{"compound": "rhombohedral CdCa2SO6", "space_group": "R-3", "method": "CHGNet 0.3.0+D3(BJ) (machine-learned potential)", "Voigt–Reuss–Hill shear modulus [GPa]": 42.56, "isotropic Young's modulus in the Voigt–Reuss–Hill (VRH) scheme [GPa]": 117.5, "Hill-averaged Poisson ratio": 0.380, "polycrystalline longitudinal sound velocity [km s⁻¹]": 6.904, "vt (polycrystal) [km s⁻¹]": 3.038, "Debye temperature from elastic wave velocities [K]": 451.8}
{"compound": "CsKScBiTe4", "space_group": "P2/m", "method": "DFT (LDA)", "remark": "doubtful", "conduction-band effective mass [m0]": 0.21}
{"compound": "Ag4SnBi", "space_group": "F-43m", "method": "DFT-PBEsol", "V/N [Å³/atom]": 20.4}
{"compound": "orthorhombic Zn2BeTe3", "space_group": "Imm2", "method": "HSE06+BSE", "n at 589 nm including e–h interaction": 3.232}
{"compound": "orthorhombic CoIrRuNb", "space_group": "Pmmm", "method": "LAK", "electronic DOS in a window of about ±0.2 eV centered on the Fermi energy [states/eV per atom]": 0.749, "average vF [10⁵ m/s]": 4.237}
{"compound": "tetragonal Ga2Mn2YC", "space_group": "P4/mmm", "method": "vdW-DF-cx", "electronic DOS in a window of about ±0.2 eV centered on the Fermi energy [states/eV per atom]": 0.566, "spin polarization near EF [%]": -19.89, "largest local magnetic moment (spin contribution) [Bohr magnetons]": 0.926}
{"compound": "monoclinic NbRbCs2Se3Te", "space_group": "Cm", "method": "DFT-PBEsol", "mean clamped-ion dielectric constant": 4.591, "directionally averaged long-wavelength refractive index": 2.143}
{"compound": "InAl5", "space_group": "Pmmm", "system": "on the lattice of AgAl5", "method": "DFT-r2SCAN", "mean nearest-neighbour distance [Å]": 2.695, "In-site bond length averaged over the 12 nearest neighbours [Å]": 2.916}
{"compound": "CoNi2Ga", "space_group": "P4/mmm", "method": "PET-OMat-S (machine-learned potential)", "E_f [eV per atom]": -0.19}
{"compound": "TiV4W", "space_group": "F-43m", "method": "LAK", "electronic DOS in a window of about ±0.2 eV centered on the Fermi energy [states/eV per atom]": 1.673}
{"compound": "monoclinic TiSn2Se4Te2", "space_group": "C2/m", "method": "r²SCAN+D3(BJ)", "V/N [Å³/atom]": 26.6}
{"compound": "SrLa2O2F4", "space_group": "I4/mmm", "method": "DFT-r2SCAN", "E_f [eV per atom]": -4.07}